Calculated properties

| formula | case | method | remark | transition-state energy (relative to the separated reactants) [eV] | activation barrier (from the adsorbed state) [eV] | shift of the transition-state energy by the inhibitor (inhibited less uninhibited surface, each at its best site) [eV] |
|---|---|---|---|---|---|---|
| amorphous SiO$_{2}$ surface with an OH density of 4.1 nm⁻² | reaction O-H* + Hf(MeCp)2Me(OMe) → O-Hf(MeCp)2(OMe)* + CH4 (Hf(MeCp)2Me(OMe) = methoxo(methyl)bis(methylcyclopentadienyl)hafnium) at a full inhibitor layer of acetic acid (bound by AcOH + OH* → C2H3O2* + H2O; 3.4 per nm²), 1.45 nm² cell | ωB97M-V//r²SCAN+rVV10 | not checked against measurements; one patch of a glass that a learned potential made; the slab has a lower form | 0.86 | 1.83 | 1.47 |